According to DFT (PBEsol), BiS2 (C2/m, no. 12) (+1.6% uniaxial strain parallel to [100]) (remark: doubtful) has a harmonic average of the effective mass of holes over crystal directions of 0.307 mₑ. At the DFT (PBEsol) level, Sn2SeO3 (R-3m, no. 166) (remark: doubtful) shows a harmonic average of the effective mass of holes over crystal directions of 1.272 mₑ. At the WC level, tetragonal perovskite KNbO3 (-0.75% uniaxial strain parallel to [110]) (remark: doubtful) shows a harmonic average of the effective mass of holes over crystal directions of 1.450 mₑ. According to DFT (PBEsol), Zn3S2Se (Cm) (-2.4% uniaxial strain along [100]) has a harmonic average of the effective mass of holes over crystal directions of 0.359 mₑ, a strain energy per atom of 3.386 meV atom⁻¹ and a uniaxial stress (tension positive) of -2.127 GPa. According to DFT (PBEsol), Li2SbAsO6 (R-3, no. 148) (100% unlike-species pairs, R-3 ordering) (remark: doubtful) has a harmonic average of the effective mass of holes over crystal directions of 3.268 mₑ. According to r2SCAN+D3(BJ), Mg6SSe5 (R3) has a harmonic average of the effective mass of holes over crystal directions of 0.682 mₑ. According to DFT-LDA, Pb2Se2VO8Cl (P21, no. 4) has a harmonic average of the effective mass of holes over crystal directions of 2.476 mₑ. According to DFT (PBEsol), cubic SrHfO3 (Pm-3m, no. 221) (remark: doubtful) has a harmonic average of the effective mass of holes over crystal directions of 1.244 mₑ.